Simulation summary

Within r²SCAN on HSE06 geometries, B on Si's site next to interstitial Fe in diamond cubic Si [Fd-3m] (charge +1, spin 2, about Cs symmetry, nucleus: Fe with 1 B at 2.17 Å and 9 Si at 2.44 to 2.87 Å, part of the defect and with the most spin) is found to have a spin density integrated over the atom's Voronoi cell of 2.688 electrons.